Simulation summary

Task: estimate the AMSET without the carriers' screening of phonons (r2SCAN's bands fitted to HSE06's, with spin-orbit coupling) result for Ga2Te5 (C2/m) (temperature: 600, bands: hse06, carriers: holes, doping: 19).
Answer: AMSET thermopower at 600 K for 10¹⁹ cm⁻³ hole doping 385 μV/K, p-type PF_max (AMSET, best axis, 600 K) 16.3 μW/(cm K²) and best-to-worst-axis S²σ ratio at 600 K from AMSET, at the hole concentration that maximises the best-axis S²σ 5.3

Q: What does r²SCAN give for MgGa2GeN4 (Pmn21)?
A: The mass density is 5.26 g/cm³, the energy above the convex hull of competing phases is 4 meV atom⁻¹ and the E_coh is 4.49 eV atom⁻¹.

Task: estimate the r2SCAN+rVV10 result for patronite VS4 (C2/c).
Answer: shear modulus μ 11 GPa and Young's modulus (Y) 29 GPa

Task: estimate the r2SCAN+rVV10 result for CaSO4 (Pnma).
Answer: shear modulus μ 32 GPa and Young's modulus (Y) 81 GPa
Experiment gives CaSO4 (anhydrite, Cmcm) a shear modulus of 29.3 GPa (single crystal, 298 K, isotropic average) and a Young's modulus of 87 GPa.

Q: What does r²SCAN give for Ti3NbC2N2 (R-3m)?
A: The magnetic moment per atom is 0.00 μB per atom.

Task: estimate the anisotropic Eliashberg theory in r2SCAN result for Ti2NbO (P21) (spin-orbit: if heavy).
Answer: Tc (anisotropic Eliashberg, r2SCAN, any SOC correction included) 0.7 K

Q: What does r²SCAN give for Ca2NiPdO6 (C2/m)?
A: The mean atomic volume is 10.6 Å^3/atom.

Q: What does derived from HSE06, and from the Bethe-Salpeter equation (on r2SCAN's bands, from G0W0's gap), with any spin-orbit correction give for Li3TlF6 (R3) (gap: G0W0)?
A: The optical gap (first bright exciton, SOC-corrected) is 5.54 eV.

Q: What does Ziman's formula (on r2SCAN's electron-phonon coupling, with PBEsol's spin-orbit correction) give for ScHfZrN3 (P3m1) (spin-orbit: if heavy)?
A: The temperature coefficient of the phonon-limited resistivity at room temperature (r2SCAN, with any spin-orbit correction) is 0.441 % per K.

Task: estimate the derived from AMSET without the carriers' screening of phonons (r2SCAN's bands fitted to HSE06's, with spin-orbit coupling), and from the phonons' Boltzmann equation (r2SCAN+rVV10) result for AgCdInS3 (Cm).
Answer: peak n-type ZT at 600 K with the lattice thermal conductivity scaled from 300 K 0.39

Task: estimate the r2SCAN+rVV10 result for zeta-V2O5.
Answer: incompressibility 70 GPa
In experiments on V2O5 (Pmmn), the bulk modulus is 50 GPa.

Task: estimate the r²SCAN result for an YbTa2O6(0 1 0) slab (Pnma).
Answer: surface energy γ 1.35 J/m^2

Task: estimate the GW (G0W0@r2SCAN) result for ZnBeTe2 (I-42d) (start: r²SCAN).
Answer: calculated E_gap 3.17 eV

Task: estimate the r²SCAN result for ScAl3N4 (P63mc).
Answer: mass density 3.34 g/cm³ and E_coh 5.89 eV atom⁻¹

Task: estimate the r²SCAN result for Li5Pd2As (P4/mmm).
Answer: mass density 4.88 g/cm³, energy above the convex hull of competing phases 109 meV atom⁻¹, E_coh 2.88 eV atom⁻¹ and DOS(EF) 0.16 per eV per atom

Q: What does Boltzmann equation in r2SCAN, with Ca's mass set to 87.6 give for SrCaCo2N2 (P4/mmm) (temperature: 300, mass of: Ca, mass: 87.6) (remark: without scattering by spins)?
A: The κl,avg (300 K, BTE, r2SCAN, mass of one element modified) is 26.43 W/mK, the r2SCAN Boltzmann-transport lattice thermal conductivity κl along the best-conducting direction at room temperature after mass substitution on one element is 59.97 W/mK, the r2SCAN BTE phonon thermal conductivity κph in the direction of poorest heat conduction at room temperature, with one element assigned a different mass is 9.66 W/mK, the lattice thermal conductivity anisotropy κ_max/κ_min at room temperature with one element's mass changed (BTE, r2SCAN) is 6.21, the isotopically pure average lattice thermal conductivity at room temperature (r2SCAN, BTE, one element's mass changed) is 26.99 W/mK and the lattice thermal conductivity along the a axis at room temperature from the Boltzmann transport equation in r2SCAN with the atomic mass of one element changed is 9.66 W/mK.

Q: What does r²SCAN give for GeO (R3)?
A: The mean atomic volume is 15.1 Å^3/atom.

Task: estimate the r²SCAN result for Li5RhN4 (P4/m).
Answer: mean atomic volume 8.3 Å^3/atom

Q: What does Boltzmann equation in the hybrid HSE06 give for Ta2V4O9 (P-3c1) (temperature: 300)?
A: The average phonon linewidth as a percentage of frequency at room temperature from a BTE calculation at the HSE06 level is 1.58 % and the κC/(κP + κC) at room temperature (phonon BTE, HSE06) is 3.33 %.

Q: What does Boltzmann equation in r2SCAN+rVV10 give for CsDySb2Te5 (Pnma)?
A: The coherence fraction κC/(κP + κC) at room temperature in vdW-corrected r2SCAN is 26 %, the κL anisotropy (max/min) at room temperature from the r²SCAN phonon BTE is 3.19, the smallest eigenvalue of the κL tensor at room temperature (r2SCAN-BTE) is 0.33 W/mK, the mean relative phonon linewidth at room temperature (dispersion-corrected r2SCAN) is 3.7 % and the lattice thermal conductivity (κxx + κyy + κzz)/3 at room temperature (r2SCAN, BTE) is 0.64 W/mK.

Q: What does r²SCAN give for Nb9O8N (P4/mmm)?
A: The shear modulus μ is 159 GPa and the Young's modulus (Y) is 396 GPa.

Q: What does HSE06 give for Y2HfO5 (Cmcm)?
A: The lattice thermal conductivity along the most conductive direction at room temperature from the Boltzmann transport equation with HSE06 is 12.78 W/mK.

Task: estimate the r²SCAN result for MoO2F (P4/mmm).
Answer: mass density 4.25 g/cm³, energy above the convex hull of competing phases 104 meV atom⁻¹, E_coh 5.30 eV atom⁻¹ and DOS(EF) 0.17 per eV per atom

Task: estimate the r²SCAN result for CoRhP (F-43m).
Answer: shear modulus μ 95 GPa and Young's modulus (Y) 252 GPa

Q: What does HSE06 give for BaGd2O4 (Pnma)?
A: The calculated Eg (direct) is 4.68 eV.

Q: What does strained cells' stresses (r2SCAN) give for CsInSb4 (Pnma) (temperature: 600, bands: hse06, carriers: electrons, doping: 19)?
A: The longitudinal elastic modulus (AMSET input) is 39 GPa.

Task: estimate the r2SCAN+rVV10 result for ZnSnSbP (Cc).
Answer: mean atomic volume 26.3 Å^3/atom

Q: What does r2SCAN+rVV10 give for Zn4Sb7AsO16 (Pm)?
A: The mass density is 5.71 g/cm³, the energy above the convex hull of competing phases is 0 meV atom⁻¹ and the E_coh is 4.19 eV atom⁻¹.

Task: estimate the r2SCAN+U result for Cu2Pd3O5 (P42/m).
Answer: magnetic moment per atom 0.00 μB per atom

Task: estimate the r²SCAN result for the (100) surface of Zn2Ge3O8 (P4332) (remark: may be polar).
Answer: surface energy γ 1.76 J/m^2

Q: What does Boltzmann equation in r2SCAN give for Bi2P3N7 (P-421m) (temperature: 300)?
A: The lattice thermal conductivity (κxx + κyy + κzz)/3 at room temperature in r2SCAN is 3.59 W/mK, the smallest eigenvalue of the κL tensor at room temperature (r2SCAN-BTE) is 2.47 W/mK, the κL anisotropy (max/min) at room temperature from the r²SCAN phonon BTE is 1.68, the mean fractional phonon linewidth ⟨Γ/ω⟩ at room temperature from r²SCAN is 1.5 % and the relative coherence contribution to the lattice thermal conductivity at room temperature (BTE, r2SCAN) is 14.81 %.

Task: estimate the HSE06 result for CdGaF5 (C2/c) (carriers: electrons) (remark: or more).
Answer: min[E_CB2(k) − E_CB1(k)] for k near the CBM (HSE06) 3 eV